Calculated properties

Al$_{8}$SbAs$_{7}$ [#216], interstitial silicon, ordered alloy, chemical potentials referenced to the elemental phases | r2SCAN with HSE06 band edges (remark: a lower state may be missing; not checked against measurements) | defect formation energy with E$_{F}$ halfway between the VBM and CBM: 3.50 eV | equilibrium charge state for a mid-gap Fermi level: 2 e
2H-MoSe2 [P63/mmc], Ag on Mo's site, with the pure elements as reservoirs | r2SCAN+rVV10 with HSE06 band edges (remark: not checked against measurements) | defect formation energy with E$_{F}$ halfway between the VBM and CBM: 5.58 eV | equilibrium charge state for a mid-gap Fermi level: -1 e
Al$_{7}$BN$_{8}$ [#8], interstitial silver, ordered alloy, chemical potentials referenced to the elemental phases | rev-vdW-DF2 with HSE06 band edges (remark: a lower state may be missing; not checked against measurements) | defect formation energy with E$_{F}$ halfway between the VBM and CBM: 4.89 eV | equilibrium charge state for a mid-gap Fermi level: 1 e
B-Nb2O5 [C2/c], Ba on Nb's site, with the pure elements as reservoirs | HSE06 (remark: a hybrid suits this metal reservoir poorly; not checked against measurements) | defect formation energy with E$_{F}$ halfway between the VBM and CBM: 6.16 eV | equilibrium charge state for a mid-gap Fermi level: -1 e | formation energy in the +3 charge state with the Fermi level at the valence band maximum: 2.42 eV | formation energy in the +1 charge state with the Fermi level at the valence band maximum: 4.96 eV | formation energy in the 0 charge state with the Fermi level at the valence band maximum: 6.42 eV | formation energy in the -1 charge state with the Fermi level at the valence band maximum: 8.20 eV
Ga$_{3}$AlP$_{4}$ [#215], lithium at the gallium position, ordered alloy, chemical potentials referenced to the elemental phases | r2SCAN with HSE06 band edges (remark: not checked against measurements) | defect formation energy with E$_{F}$ halfway between the VBM and CBM: 1.19 eV | equilibrium charge state for a mid-gap Fermi level: -2 e
Al$_{4}$Sb$_{3}$As [#215], bismuth at the aluminum position, ordered alloy, chemical potentials referenced to the elemental phases | r2SCAN+rVV10 with HSE06 band edges (remark: not checked against measurements) | defect formation energy with E$_{F}$ halfway between the VBM and CBM: 1.80 eV | equilibrium charge state for a mid-gap Fermi level: 0.00 e
orthorhombic antimony selenide, zirconium at the antimony position, Wyckoff position 4c, 5-fold coordinated by Se, mean distance 2.84 Å, elemental reservoirs | HSE06 (remark: a hybrid suits this metal reservoir poorly; not checked against measurements) | defect formation energy with E$_{F}$ halfway between the VBM and CBM: -3.18 eV | equilibrium charge state for a mid-gap Fermi level: 1 e | formation energy in the +1 charge state with the Fermi level at the valence band maximum: -3.90 eV | formation energy in the -1 charge state with the Fermi level at the valence band maximum: -1.59 eV
rutile germanium dioxide, bismuth at the germanium position, chemical potentials referenced to the elemental phases | HSE06 (remark: not checked against measurements) | defect formation energy with E$_{F}$ halfway between the VBM and CBM: 4.27 eV | equilibrium charge state for a mid-gap Fermi level: 1 e | formation energy in the +1 charge state with the Fermi level at the valence band maximum: 2.38 eV | formation energy in the 0 charge state with the Fermi level at the valence band maximum: 5.19 eV | formation energy in the -1 charge state with the Fermi level at the valence band maximum: 8.15 eV
zinc-blende gallium antimonide, rhodium at the gallium position, chemical potentials referenced to the elemental phases | rev-vdW-DF2 with HSE06 band edges (remark: an unsure finite-size correction; a lower state may be missing; not checked against measurements) | defect formation energy with E$_{F}$ halfway between the VBM and CBM: 1.06 eV | equilibrium charge state for a mid-gap Fermi level: 0.00 e
Bi3SbTe6 [R-3m], Se on Te's site, an ordered alloy, on the 3a site with 6 Bi neighbours at a mean 3.26 Å, with the pure elements as reservoirs | r2SCAN+rVV10 with HSE06 band edges (remark: not checked against measurements) | defect formation energy with E$_{F}$ halfway between the VBM and CBM: -0.27 eV | equilibrium charge state for a mid-gap Fermi level: 0.00 e
CuAu-ordered GaAlAs$_{2}$ [#115], manganese at the aluminum position, ordered alloy, chemical potentials referenced to the elemental phases | r2SCAN with HSE06 band edges (remark: not checked against measurements) | defect formation energy with E$_{F}$ halfway between the VBM and CBM: 0.84 eV | equilibrium charge state for a mid-gap Fermi level: -1 e
HZO [#65], scandium at the zirconium position, chemical potentials referenced to the elemental phases | HSE06 (remark: a hybrid suits this metal reservoir poorly; not checked against measurements) | defect formation energy with E$_{F}$ halfway between the VBM and CBM: 0.60 eV | equilibrium charge state for a mid-gap Fermi level: -1 e | formation energy in the +1 charge state with the Fermi level at the valence band maximum: 2.35 eV | formation energy in the -1 charge state with the Fermi level at the valence band maximum: 3.28 eV
In$_{3}$AlAs$_{4}$ [#215], tellurium at the arsenic position, ordered alloy, chemical potentials referenced to the elemental phases | HSE06 (remark: not checked against measurements) | defect formation energy with E$_{F}$ halfway between the VBM and CBM: -0.18 eV | equilibrium charge state for a mid-gap Fermi level: 1 e | formation energy in the +1 charge state with the Fermi level at the valence band maximum: -0.70 eV
paraguanajuatite (bismuth selenide), interstitial nickel, chemical potentials referenced to the elemental phases | r2SCAN+rVV10 with HSE06 band edges (remark: a lower state may be missing; not checked against measurements) | defect formation energy with E$_{F}$ halfway between the VBM and CBM: 0.45 eV | equilibrium charge state for a mid-gap Fermi level: 2 e
InAlP2 [P-4m2], Hf on In's site, with the pure elements as reservoirs | HSE06 (remark: a hybrid suits this metal reservoir poorly; not checked against measurements) | defect formation energy with E$_{F}$ halfway between the VBM and CBM: -0.16 eV | equilibrium charge state for a mid-gap Fermi level: 1 e | formation energy in the +1 charge state with the Fermi level at the valence band maximum: -1.29 eV | formation energy in the 0 charge state with the Fermi level at the valence band maximum: 0.48 eV
rhombohedral antimony telluride, interstitial gold, chemical potentials referenced to the elemental phases | r2SCAN+rVV10 with HSE06 band edges (remark: an unsure finite-size correction; a lower state may be missing; not checked against measurements) | defect formation energy with E$_{F}$ halfway between the VBM and CBM: 1.04 eV | equilibrium charge state for a mid-gap Fermi level: 1 e
cubic cadmium telluride, iridium at the cadmium position, chemical potentials referenced to the elemental phases | rev-vdW-DF2 with HSE06 band edges (remark: not checked against measurements) | defect formation energy with E$_{F}$ halfway between the VBM and CBM: 3.10 eV | equilibrium charge state for a mid-gap Fermi level: 0.00 e
orthorhombic strontium bismuth tantalate [#36], scandium at the tantalum position, chemical potentials referenced to the elemental phases | HSE06 (remark: a hybrid suits this metal reservoir poorly; not checked against measurements) | defect formation energy with E$_{F}$ halfway between the VBM and CBM: 1.37 eV | equilibrium charge state for a mid-gap Fermi level: -2 e | formation energy in the +2 charge state with the Fermi level at the valence band maximum: 1.31 eV | formation energy in the +1 charge state with the Fermi level at the valence band maximum: 2.14 eV | formation energy in the -2 charge state with the Fermi level at the valence band maximum: 5.13 eV
GaAl$_{3}$P$_{4}$ [#215], iron at the aluminum position, ordered alloy, chemical potentials referenced to the elemental phases | r2SCAN with HSE06 band edges (remark: not checked against measurements) | defect formation energy with E$_{F}$ halfway between the VBM and CBM: 2.11 eV | equilibrium charge state for a mid-gap Fermi level: 0.00 e
GaAlSb$_{2}$ [#115], interstitial silver, ordered alloy, chemical potentials referenced to the elemental phases | r2SCAN+rVV10 with HSE06 band edges (remark: a lower state may be missing; not checked against measurements) | defect formation energy with E$_{F}$ halfway between the VBM and CBM: 1.31 eV | equilibrium charge state for a mid-gap Fermi level: 1 e